Calculated properties

PBEsol ΔSCF on r2SCAN+rVV10 geometries predicts that surface-fluorinated α-Al2O3(0001) bearing 15.3 bridge-bonded F per nm² (remark: its lab check passed, but had no case like this; its calibration, in a metal, may not carry over) has a BE(Al 2p3/2) relative to E_vac for interior atoms ~3 Å beneath the surface (single-line experimental calibration) of 81.02 eV.